Simulation summary

At the GGA-PBEsol level, one W adatom on W(110) with substitutional Pt at x = 0.25 in the first atomic layer (remark: the same calculation in r2SCAN+rVV10 missed its lab check on metal adatoms; the added element's arrangement is assumed) shows a ΔE_ads from the free atom (negative = exothermic) of -7.811 eV. According to GGA-PBEsol, one chlorine atom adsorbed on a graphene sheet (remark: not checked against measurements) has a ΔE_ads from the free atom (negative = exothermic) of -0.904 eV. According to RPBE, a single W adatom on bare tetragonal W2N(001), of the β-Mo2N type (remark: the same calculation in r2SCAN+rVV10 missed its lab check on metal adatoms; the adatom is metastable, as it's lower once it enters or rearranges the surface; the surface is metastable, as it has a lower form) has a ΔE_ads from the free atom (negative = exothermic) of -5.162 eV. According to RPBE, one Ir adatom on Ir(111) with substitutional Ta at x = 0.25 in the first atomic layer (remark: the same calculation in r2SCAN+rVV10 missed its lab check on metal adatoms; the added element's arrangement is assumed) has a ΔE_ads from the free atom (negative = exothermic) of -5.356 eV. According to r2SCAN+rVV10, a single Ir atom adsorbed on clean TiC(100) (remark: this method missed its lab check on metal adatoms) has a ΔE_ads from the free atom (negative = exothermic) of -5.036 eV. At the r2SCAN+rVV10 level, a single Rh adatom on a pseudomorphic Cu overlayer two atomic layers thick on Rh(111) (remark: this method missed its lab check on metal adatoms; the program warned about an electronic state; the slab's magnetism may be an artefact; the added element's arrangement is assumed) shows a ΔE_ads from the free atom (negative = exothermic) of -3.749 eV. At the r2SCAN+rVV10 level, a single W adatom on Ru(0001) under 3% of biaxial compression (remark: this method missed its lab check on metal adatoms) shows a ΔE_ads from the free atom (negative = exothermic) of -6.537 eV. At the GGA-PBEsol level, a single Mo adatom on one layer of pseudomorphic Ag on Pt(111) (remark: the same calculation in r2SCAN+rVV10 missed its lab check on metal adatoms; the added element's arrangement is assumed) shows a ΔE_ads from the free atom (negative = exothermic) of -2.461 eV. According to HSE06+D3(BJ)//r2SCAN+rVV10, a single Al adatom on monolayer MoS2 under 1.5% of biaxial tension (remark: the same calculation in r2SCAN+rVV10 missed its lab check on metal adatoms; the program warned about an electronic state; may depend on the cell and k-mesh) has a ΔE_ads from the free atom (negative = exothermic) of -1.961 eV. At the GGA-PBEsol level, an isolated Ru atom adsorbed on Ta(110) covered by two pseudomorphic Nb overlayers (remark: the same calculation in r2SCAN+rVV10 missed its lab check on metal adatoms; the added element's arrangement is assumed) shows a ΔE_ads from the free atom (negative = exothermic) of -7.132 eV. According to RPBE, a single Mn adatom on θ-TaN(0001), with a full layer of NH in the places of the next N (remark: the same calculation in r2SCAN+rVV10 missed its lab check on metal adatoms; an idealized termination) has a ΔE_ads from the free atom (negative = exothermic) of -1.761 eV. According to GGA-PBEsol, a single Cu adatom on Cu(111) with Ir in a quarter of its top layer (remark: the same calculation in r2SCAN+rVV10 missed its lab check on metal adatoms; the added element's arrangement is assumed) has a ΔE_ads from the free atom (negative = exothermic) of -3.272 eV. According to RPBE, a single Al atom adsorbed on clean TiN(100) (remark: the same calculation in r2SCAN+rVV10 missed its lab check on metal adatoms; the program warned about an electronic state) has a ΔE_ads from the free atom (negative = exothermic) of -2.097 eV. According to RPBE, a single W atom adsorbed on the pristine β-Mo2N(001) surface (remark: the same calculation in r2SCAN+rVV10 missed its lab check on metal adatoms; the adatom is metastable, as it's lower once it enters or rearranges the surface) has a ΔE_ads from the free atom (negative = exothermic) of -4.709 eV. According to GGA-PBEsol, an adsorbed Ag monomer on clean α-Al2O3(0001) (remark: the same calculation in r2SCAN+rVV10 missed its lab check on metal adatoms) has a ΔE_ads from the free atom (negative = exothermic) of -0.681 eV. According to RPBE, isolated Ir_ad on Ti(0001) (biaxial tension, ε = 3%) (remark: the same calculation in r2SCAN+rVV10 missed its lab check on metal adatoms) has a ΔE_ads from the free atom (negative = exothermic) of -7.643 eV. At the RPBE level, a Mn adatom on Al(111) (remark: the same calculation in r2SCAN+rVV10 missed its lab check on metal adatoms) shows a ΔE_ads from the free atom (negative = exothermic) of -1.849 eV. According to RPBE, a P adatom on Co(0001) (remark: not checked against measurements) has a ΔE_ads from the free atom (negative = exothermic) of -4.304 eV. At the rev-vdW-DF2 level, a single gold adatom on the silicon (100)-(2×1) surface with one chlorine atom bonded to every dimer atom (remark: the same calculation in r2SCAN+rVV10 missed its lab check on metal adatoms; it lies within the top layers, so is no ordinary adatom) shows a ΔE_ads from the free atom (negative = exothermic) of -1.732 eV. According to HSE06+D3(BJ)//r2SCAN+rVV10, a single Cu adatom on 4H-SiC(0001), with one H on each top Si atom (remark: the same calculation in r2SCAN+rVV10 missed its lab check on metal adatoms) has a ΔE_ads from the free atom (negative = exothermic) of -0.460 eV. At the RPBE level, an isolated Mo adatom on 1 ML pseudomorphic Nb/Mo(110) (remark: the same calculation in r2SCAN+rVV10 missed its lab check on metal adatoms; the added element's arrangement is assumed) shows a ΔE_ads from the free atom (negative = exothermic) of -3.844 eV. At the r2SCAN+rVV10 level, a single Ir atom adsorbed on clean NiAl(110) (remark: this method missed its lab check on metal adatoms) shows a ΔE_ads from the free atom (negative = exothermic) of -5.698 eV. According to HSE06+D3(BJ)//r2SCAN+rVV10, Ru/1T-SnS2 monolayer (single adatom) (remark: the same calculation in r2SCAN+rVV10 missed its lab check on metal adatoms; functionals disagree on its spin) has a ΔE_ads from the free atom (negative = exothermic) of -4.525 eV. According to RPBE, an Zn adatom on Zn(0001) (remark: the same calculation in r2SCAN+rVV10 missed its lab check on metal adatoms) has a ΔE_ads from the free atom (negative = exothermic) of -0.094 eV.